* gaseous Y(OMe)3, name: trimethoxoyttrium: binary-encounter-Bethe (BEB) theory on Hartree-Fock orbitals with an ωB97M-V threshold (remark: not checked against measurements; its ionization threshold is unsure; Hartree-Fock's electronic state may differ from DFT's) electron-impact ionization rate coefficient (Maxwellian electrons, kT = 2 eV) 4.2e-16 m³/s, electron-impact ionization rate coefficient (Maxwellian electrons, kT = 3 eV) 3.3e-15 m³/s, electron-impact ionization rate coefficient (Maxwellian electrons, kT = 5 eV) 2.1e-14 m³/s, electron-impact ionization rate coefficient (Maxwellian electrons, kT = 10 eV) 1.1e-13 m³/s
* gaseous PI, name: phosphorus monoiodide: binary-encounter-Bethe (BEB) theory on Hartree-Fock orbitals with an ωB97M-V threshold (remark: not checked against measurements) electron-impact ionization rate coefficient (Maxwellian electrons, kT = 2 eV) 6.1e-16 m³/s, electron-impact ionization rate coefficient (Maxwellian electrons, kT = 3 eV) 4e-15 m³/s, electron-impact ionization rate coefficient (Maxwellian electrons, kT = 5 eV) 2.1e-14 m³/s, electron-impact ionization rate coefficient (Maxwellian electrons, kT = 10 eV) 8.6e-14 m³/s
* gaseous Mn(CO), name: carbonylmanganese: binary-encounter-Bethe (BEB) theory on Hartree-Fock orbitals with an ωB97M-V threshold (remark: not checked against measurements; Hartree-Fock's electronic state may differ from DFT's) electron-impact ionization rate coefficient (Maxwellian electrons, kT = 2 eV) 1.1e-15 m³/s, electron-impact ionization rate coefficient (Maxwellian electrons, kT = 3 eV) 5.2e-15 m³/s, electron-impact ionization rate coefficient (Maxwellian electrons, kT = 5 eV) 2e-14 m³/s, electron-impact ionization rate coefficient (Maxwellian electrons, kT = 10 eV) 6.9e-14 m³/s
* gaseous IrMeF2, name: difluoro(methyl)iridium: binary-encounter-Bethe (BEB) theory on Hartree-Fock orbitals with an ωB97M-V threshold (remark: not checked against measurements; Hartree-Fock's electronic state may differ from DFT's) electron-impact ionization rate coefficient (Maxwellian electrons, kT = 2 eV) 1e-16 m³/s, electron-impact ionization rate coefficient (Maxwellian electrons, kT = 3 eV) 1e-15 m³/s, electron-impact ionization rate coefficient (Maxwellian electrons, kT = 5 eV) 8.1e-15 m³/s, electron-impact ionization rate coefficient (Maxwellian electrons, kT = 10 eV) 5.1e-14 m³/s
* gaseous MoOCl(OEt), name: chloro(ethoxo)oxomolybdenum: binary-encounter-Bethe (BEB) theory on Hartree-Fock orbitals with an ωB97M-V threshold (remark: not checked against measurements; Hartree-Fock's electronic state may differ from DFT's) electron-impact ionization rate coefficient (Maxwellian electrons, kT = 2 eV) 2.4e-16 m³/s, electron-impact ionization rate coefficient (Maxwellian electrons, kT = 3 eV) 2.1e-15 m³/s, electron-impact ionization rate coefficient (Maxwellian electrons, kT = 5 eV) 1.5e-14 m³/s, electron-impact ionization rate coefficient (Maxwellian electrons, kT = 10 eV) 9e-14 m³/s
* gaseous CrS, name: chromium monosulfide: binary-encounter-Bethe (BEB) theory on Hartree-Fock orbitals with an ωB97M-V threshold (remark: not checked against measurements; its ionization threshold is unsure; Hartree-Fock's electronic state may differ from DFT's; spin-contaminated) electron-impact ionization rate coefficient (Maxwellian electrons, kT = 2 eV) 6.1e-16 m³/s, electron-impact ionization rate coefficient (Maxwellian electrons, kT = 3 eV) 3.6e-15 m³/s, electron-impact ionization rate coefficient (Maxwellian electrons, kT = 5 eV) 1.8e-14 m³/s, electron-impact ionization rate coefficient (Maxwellian electrons, kT = 10 eV) 7.1e-14 m³/s
* gaseous Pd(hfac), name: (hexafluoroacetylacetonato)palladium: binary-encounter-Bethe (BEB) theory on Hartree-Fock orbitals with an ωB97M-V threshold (remark: not checked against measurements; its ionization threshold is unsure; Hartree-Fock's electronic state may differ from DFT's) electron-impact ionization rate coefficient (Maxwellian electrons, kT = 2 eV) 2.1e-16 m³/s, electron-impact ionization rate coefficient (Maxwellian electrons, kT = 3 eV) 1.9e-15 m³/s, electron-impact ionization rate coefficient (Maxwellian electrons, kT = 5 eV) 1.4e-14 m³/s, electron-impact ionization rate coefficient (Maxwellian electrons, kT = 10 eV) 9.4e-14 m³/s
* gaseous NbF, name: niobium monofluoride: binary-encounter-Bethe (BEB) theory on Hartree-Fock orbitals with an ωB97M-V threshold (remark: not checked against measurements; Hartree-Fock's electronic state may differ from DFT's) electron-impact ionization rate coefficient (Maxwellian electrons, kT = 2 eV) 8.3e-16 m³/s, electron-impact ionization rate coefficient (Maxwellian electrons, kT = 3 eV) 4.1e-15 m³/s, electron-impact ionization rate coefficient (Maxwellian electrons, kT = 5 eV) 1.7e-14 m³/s, electron-impact ionization rate coefficient (Maxwellian electrons, kT = 10 eV) 6.1e-14 m³/s
* gaseous PhNHMe, name: N-methylaniline: binary-encounter-Bethe (BEB) theory on Hartree-Fock orbitals with an ωB97M-V threshold (remark: not checked against measurements) electron-impact ionization rate coefficient (Maxwellian electrons, kT = 2 eV) 8.9e-16 m³/s, electron-impact ionization rate coefficient (Maxwellian electrons, kT = 3 eV) 5.2e-15 m³/s, electron-impact ionization rate coefficient (Maxwellian electrons, kT = 5 eV) 2.7e-14 m³/s, electron-impact ionization rate coefficient (Maxwellian electrons, kT = 10 eV) 1.3e-13 m³/s
* gaseous SiH2Cl2, name: dichlorosilane (DCS): binary-encounter-Bethe (BEB) theory on Hartree-Fock orbitals with an ωB97M-V threshold (remark: not checked against measurements) electron-impact ionization rate coefficient (Maxwellian electrons, kT = 2 eV) 1.2e-16 m³/s, electron-impact ionization rate coefficient (Maxwellian electrons, kT = 3 eV) 1.4e-15 m³/s, electron-impact ionization rate coefficient (Maxwellian electrons, kT = 5 eV) 1.1e-14 m³/s, electron-impact ionization rate coefficient (Maxwellian electrons, kT = 10 eV) 6.4e-14 m³/s
* gaseous GaF(NH2), name: amidofluorogallium: binary-encounter-Bethe (BEB) theory on Hartree-Fock orbitals with an ωB97M-V threshold (remark: not checked against measurements) electron-impact ionization rate coefficient (Maxwellian electrons, kT = 2 eV) 1.5e-16 m³/s, electron-impact ionization rate coefficient (Maxwellian electrons, kT = 3 eV) 1.2e-15 m³/s, electron-impact ionization rate coefficient (Maxwellian electrons, kT = 5 eV) 7.2e-15 m³/s, electron-impact ionization rate coefficient (Maxwellian electrons, kT = 10 eV) 3.8e-14 m³/s
* gaseous Mo(CO)4(SMe2), name: tetracarbonyl(dimethyl sulfide)molybdenum: binary-encounter-Bethe (BEB) theory on Hartree-Fock orbitals with an ωB97M-V threshold (remark: not checked against measurements; Hartree-Fock's electronic state may differ from DFT's) electron-impact ionization rate coefficient (Maxwellian electrons, kT = 2 eV) 1.3e-15 m³/s, electron-impact ionization rate coefficient (Maxwellian electrons, kT = 3 eV) 7e-15 m³/s, electron-impact ionization rate coefficient (Maxwellian electrons, kT = 5 eV) 3.5e-14 m³/s, electron-impact ionization rate coefficient (Maxwellian electrons, kT = 10 eV) 1.7e-13 m³/s